{"formula": "a bilayer of H-WSeTe (Se-W-Te from the bottom) sliding from AbA BaB to AbA CbC stacking", "case": "sites lettered from the bottom, anions in capitals", "xc": "optB86b-vdW", "remark": "not checked against measurements", "lattice constant (fixed at the lone layer's) [Å]": 3.410, "change in the electrostatic potential step (vacuum above minus below) [mV]": -47.4, "switchable 2D polarization (half the magnitude of the change in the vertical dipole per area) [pC/m]": 0.210}
{"formula": "W", "sg": "Im-3m, cubic", "case": "substitutional Ni on the W site at the 1/2⟨111⟩ edge dislocation, b = 1/2⟨111⟩, line direction ⟨112⟩, slip plane (110), defect spacing of 7.7 Å along the line", "xc": "GGA-PBEsol", "distance of its best site from the core's centre [Å]": 0.8}
{"formula": "bare monoclinic ZrO2(-111)", "case": "Cl atom (bonded to Si; 3.8 Å above the adsorbate-free surface's top heavy atom) of intact adsorbed SiCl4, coverage 0.75 per nm²", "xc": "PBEsol ΔSCF on r²SCAN+rVV10 geometries", "remark": "its lab check passed, but had no case like this; at best metastable, as a reacted form is lower", "core-level Cl 2p3/2 binding energy (from the vacuum level of the adsorbate-free surface, calibrated to one measured line) [eV]": 203.67}
{"formula": "amorphous In-Zn-O with In:Zn = 1:5", "case": "Zn atom (bonded to 4 O; 2.39 Å from the defect) at interstitial H (charge +1; as a hydroxyl; nearest metals Zn at 2.4 Å, Zn at 2.5 Å, Zn at 2.5 Å, Zn at 2.6 Å and In at 2.7 Å)", "xc": "r²SCAN", "remark": "not checked against measurements; a learned potential made the glass; without the cell's charged background, about 0.2 eV higher per unit of positive charge; with the core hole its sign may differ", "initial-state Zn 1s binding-energy shift (relative to its element's mean in the defect-free film) [eV]": -0.21, "initial-state Zn 1s binding-energy shift (relative to the same atom without the defect) [eV]": -0.04}
{"formula": "initially clean InP(110) after adsorption of 10.9 Cl atoms per nm²", "case": "lateral cell area of 1.47 nm²", "xc": "r²SCAN+rVV10", "remark": "a rebuilt layer, which a real surface needn't reach", "mean Bader charge before the modification (lifted surface P bonded to 1 Cl of the added atoms) [e]": -0.82, "mean Bader charge after the modification (lifted surface P bonded to 1 Cl of the added atoms) [e]": 0.57}
{"formula": "zinc-blende ZnSe", "case": "vacant Zn site, spin state with total moment 0 μB for defect charge 0 and 1 μB for defect charge -1, metastable form of the defect at charge -1", "xc": "HSE06", "remark": "such values missed their lab check", "relaxation energy (charge -1, from the geometry of charge 0) [eV]": 1.92}
{"formula": "ZnTe (space group F-43m) doped with 5.6×10²⁰ cm⁻³ Br occupying 3.12% of the Te sublattice", "case": "ordered neutral dopants, r2SCAN+rVV10 lattice parameters of the pristine host, spin-orbit coupling neglected", "xc": "LAK on r²SCAN geometries", "remark": "not checked against measurements", "number of free electrons per dopant": 1}
{"formula": "TiB2", "sg": "P6/mmm, hexagonal", "case": "solute Mn atoms, element-rich limits at μi = μi(pure element) or where a vacancy formation energy reaches zero, other compounds neglected", "xc": "optB86b-vdW on r²SCAN geometries", "remark": "not checked against measurements; may not be converged with the cell's size; this route is in doubt", "equilibrium activation energy of diffusion as an interstitial, from its most stable site (Ti-rich) [eV]": 5.34, "equilibrium activation energy of diffusion as an interstitial, from its most stable site (B-rich) [eV]": 8.63}
{"formula": "CoSi2", "sg": "Fm-3m, cubic", "case": "anti-site disordering, LRO parameter S = 0.89 (S = 1 ordered, S = 0 random), ferromagnetic starting moments, static lattice, direction-averaged", "xc": "PBEsol + Kubo-Greenwood", "remark": "not checked against measurements", "residual resistivity of one spin channel alone (spin parallel to the starting moments) [μΩ cm]": 160, "residual resistivity of one spin channel alone (spin antiparallel to the starting moments) [μΩ cm]": 200}
{"formula": "protolysis WOF4 + CH3C(O)OH → WO(CH3C(O)O)F3 + HF (gas phase)", "xc": "collision-limit rate theory on ωB97M-V//ωB97X-D3(BJ)", "remark": "this method missed its lab check on rates; no saddle was found, and the real rate may be far lower; a second search found a slower path, over a saddle", "log10 of an upper bound on the reaction probability per collision (100 °C, high-pressure limit)": -1.4, "log10 of an upper bound on the reaction probability per collision (200 °C, high-pressure limit)": -1.4, "log10 of an upper bound on the reaction probability per collision (300 °C, high-pressure limit)": -1.3, "log10 of an upper bound on the reaction probability per collision (400 °C, high-pressure limit)": -1.3}
{"formula": "amorphous Ga-Zn-O with Ga:Zn = 1:5", "case": "H atom (neighbours Zn at 1.74 Å (which has 4 O), Zn at 1.76 Å (4 O); nearest O at 2.64 and 2.65 Å) at an O vacancy with one H 2.3 Å away (charge -1; as H on metal; the missing O was bonded to 2 Ga and 1 Zn; the metals nearest to the vacant site are Ga at 1.6 Å, Ga at 1.8 Å, Zn at 2.5 Å, Zn at 2.9 Å and Zn at 3.3 Å)", "xc": "HSE06 on r²SCAN geometries", "remark": "such values missed their lab check, which had only other elements; a learned potential made the glass; metals trap two of the electrons, and in HSE06 such forms are almost never as stable as charge +1", "quadrupole coupling C_Q of ²H [MHz]": 0.065, "field-gradient asymmetry η": 0.08}
{"formula": "aqueous cleavage of the Si-O bond of SiF3-OAl(OH)3⁻ (a cluster model of a silicate of Al) by water", "case": "3 additional explicit water molecules, pure water, associative mechanism", "xc": "ωB97M-V/C-PCM//B3LYP-D4", "remark": "this method missed its lab check; includes the metal's uptake of water; the metal may hold too few waters; forms with a further bridge, which can be much lower, were left out", "Gibbs energy of the third intermediate relative to the separated reactants (adduct, 25 °C) [kJ/mol]": 9.9, "Gibbs energy of the fourth transition state relative to the separated reactants (Si-O forms, 25 °C) [kJ/mol]": 27.3, "Gibbs energy of the fourth intermediate relative to the separated reactants (adduct, 25 °C) [kJ/mol]": 20.4, "Gibbs energy of the fifth intermediate relative to the separated reactants (adduct, 25 °C) [kJ/mol]": 32.6, "Gibbs energy of the sixth transition state relative to the separated reactants (Si-O breaks, 25 °C) [kJ/mol]": 48.2, "Gibbs energy of the product complex relative to the separated reactants (25 °C) [kJ/mol]": 13.6}
{"formula": "the aqueous cleavage of the Si-O bond of Si(OSiH3)(OH)2-OH (a cluster model of SiO2) by water", "case": "3 further explicit waters, in pure water, associative path", "xc": "DLPNO-CCSD(T)/CBS//B3LYP-D4 plus ωB97M-V/SMD solvation", "remark": "this method missed its lab check; the change with temperature is unreliable", "log10 of the Eyring rate per bond in s⁻¹ (80 °C, in pure water)": -2.8, "log10 of the Eyring rate per bond in s⁻¹ (160 °C, in pure water)": -1.9}
{"formula": "α-Ga2O3 (R-3c) with Sn/(Sn+Ga) = 3.12% (1.3×10²¹ cm⁻³)", "case": "neutral dopants in a periodic supercell, undoped r2SCAN lattice parameters, without SOC", "xc": "r²SCAN", "remark": "not checked against measurements", "shift of the valence band edge on doping (aligned at the host's cores) [eV]": -0.054, "spectral weight kept by the valence band edge [%]": 98, "share of the valence band edge on Sn [%]": 0.1, "shift of the conduction band edge on doping (aligned at the host's cores) [eV]": -0.122, "spectral weight kept by the conduction band edge [%]": 99, "share of the conduction band edge on Sn [%]": 3.9}
{"formula": "In-Ga-Zn oxide (amorphous, 1:4:1 metal atomic ratio)", "case": "O atom (bonded to 1 In and 2 Ga; 2.91 Å from the defect) at an O vacancy (charge +2; the missing O was bonded to 1 Ga and 2 Zn; nearest metals Ga at 2.2 Å, Zn at 2.4 Å, Zn at 2.6 Å, Ga at 3.2 Å and Ga at 3.5 Å)", "xc": "r²SCAN", "remark": "not checked against measurements; a learned potential made the glass; includes a lasting rearrangement of the glass; without the cell's charged background, about 0.2 eV higher per unit of positive charge; with the core hole its sign may differ", "initial-state O 1s binding-energy shift (relative to its element's mean in the defect-free film) [eV]": 0.36, "initial-state O 1s binding-energy shift (relative to the same atom without the defect) [eV]": 0.26}
{"formula": "monoclinic (P21/c) Hf0.5Zr0.5O2 with Pr on 18.8% of the cation sites and compensating vacancies on 4.69% of the O sites", "case": "stress-free, one quasi-random Hf13Zr13Pr6O61 cell", "xc": "r²SCAN", "remark": "not checked against measurements; the monoclinic phase is strongly distorted", "shortest edge of the pseudocubic cell [Å]": 5.242, "middle edge of the pseudocubic cell [Å]": 5.270, "longest edge of the pseudocubic cell [Å]": 5.396}
{"formula": "bare Mo(110)", "case": "O atom (bonded to C, and to 3 Mo of the surface) of intact adsorbed Ru(acac)3, coverage 0.65 per nm²", "xc": "r²SCAN ΔSCF on r²SCAN+rVV10 geometries", "remark": "not checked against measurements; partly dissociated, with a bond stretched by over 18%; at best metastable, as a reacted form is lower", "core-level O 1s binding-energy shift (relative to O bonded to 2 H in gaseous H2O, after adding the adsorbate-free surface's work function) [eV]": -3.24, "initial-state part of the O 1s shift (relative to O bonded to 2 H in gaseous H2O, after adding the adsorbate-free surface's work function) [eV]": 2.29, "final-state (screening) part of the O 1s shift (relative to O bonded to 2 H in gaseous H2O, after adding the adsorbate-free surface's work function) [eV]": -5.53}
{"formula": "HfZrO4", "sg": "Pc, monoclinic", "case": "complex of a Ga-for-Hf substitution and a Sc-for-Hf substitution, polar orthorhombic phase, Hf and Zr in alternate (001) planes, charge -1, spin 1/2, about C1 symmetry, nucleus: O with 1 Hf at 2.03 Å, 1 Ga at 2.06 Å and 1 Zr at 2.15 Å, 2.52 Å from the atom with the most spin", "xc": "PBEsol on HSE06 geometries", "remark": "this charge is never the stable one", "isotropic ¹⁷O hyperfine coupling a [MHz]": -13.7, "axial ¹⁷O hyperfine coupling b (A∥ = a + 2b) [MHz]": -24.6, "quadrupole coupling eQVzz/h of ¹⁷O [MHz]": -2.13, "net spin on the atom (in its Voronoi cell) [electrons]": 0.157}
{"formula": "gas-phase dissociative electron attachment e⁻ + LaH(iPr)2 → LaH(iPr)⁻ (rearranged) + iPr", "xc": "ωB97M-V//ωB97X-D3(BJ)", "remark": "not checked against measurements", "thermochemical threshold energy at 0 K [eV]": 2.02}
{"formula": "(110) surface of GaP, otherwise clean", "case": "reaction C2H5* + H* → C2H6(g) (recombinative desorption) at two bonded surface atoms (Ga-C2H5 and P-H), periodic cell with a 1.25 nm² cross section", "xc": "RPBE//r²SCAN+rVV10", "remark": "not checked against measurements", "reaction energy (to the separated products) [eV]": -0.46, "reaction energy (to the adsorbed products, before desorption) [eV]": -0.28, "desorption energy of the gaseous product [eV]": -0.18}
{"formula": "(111) surface of MgO, hydroxylated with 13.1 bridging OH per nm²", "case": "band of the Si-O stretch of O bonded to three Mg and Si (mixed with the symmetric Mg-O stretch of O bonded to three Mg and Si; one mode per cell) at the reacting site after the step O-H* + SiMe3(NMe2) → O-SiMe3* + HNMe2, lateral cell size 0.9 nm²", "xc": "GGA-PBEsol", "remark": "not checked against measurements; the product may have lower forms", "infrared intensity (per cell, field normal to the surface) [km/mol]": 130}
{"formula": "Si dangling bond (backed by three O) with added Br near the interface of SiO2 on Si0.75Ge0.25(001) strained to Si", "case": "distance from interface 2 into the amorphous SiO2: 3.6 Å", "xc": "r²SCAN", "remark": "one site in one model; the site was built around H, so may be tight; a lower structure may be missing; not checked against measurements", "binding energy (positive if bound) relative to a free Br atom (charge 0 before and after) [eV]": 4.33, "binding energy (positive if bound) relative to a free Br atom (Fermi level at the VBM of Si0.75Ge0.25) [eV]": 4.33, "binding energy (positive if bound) relative to a free Br atom (Fermi level at mid-gap of Si0.75Ge0.25) [eV]": 4.33, "binding energy (positive if bound) relative to a free Br atom (Fermi level at the CBM of Si0.75Ge0.25) [eV]": 4.33}
{"formula": "Br-substituted a-Al2O3 (initially bare, 0.9 O nm⁻² replaced, 2 Br for each)", "case": "lateral cell area of 1.11 nm²", "xc": "RPBE//r²SCAN+rVV10", "remark": "a rebuilt layer, which a real surface needn't reach; one patch of a glass that a learned potential made", "shift of the vacuum level from the unmodified surface (against the potential deep in the slab) [eV]": 0.63}
{"formula": "(0001) face of alpha-quartz SiO2 bearing 9.7 geminal silanols per square nanometer", "case": "etch step (*O)SiCl3 + HCl(g) → *OH + SiCl4(g) (HCl breaking the last Si-O back bond; once the site has reacted with 1 HCl), periodic slab with a lateral area of 1.44 nm²", "xc": "HSE06-D3(BJ)//r²SCAN+rVV10 with a CCSD(T) cluster correction", "remark": "not checked against measurements", "adsorption energy before reaction (negative if bound) [eV]": -0.34, "reaction energy (from the separated reactants to the separated products) [eV]": 0.16, "reaction energy (from the separated reactants to the adsorbed products, before desorption) [eV]": -0.39, "desorption energy of the gaseous product [eV]": 0.55}